First-principles data

Task: estimate the r²SCAN result for the (010) surface of Be3Zn3P4 [Pm].
Answer: γ_surf 0.66 J/m^2

Task: estimate the r²SCAN result for SrLuMgZr2N5 [R3m].
Answer: heat of formation -1.65 eV per atom